Computed values

Within r2SCAN+rVV10 with HSE06 band edges, WSe2 (0001) (P6_3/mmc)/RbBr (100) (Fm-3m) is found to have a valence band lineup (WSe2 measured from RbBr) of 1.39 eV and a conduction band lineup (WSe2 measured from RbBr) of -2.56 eV.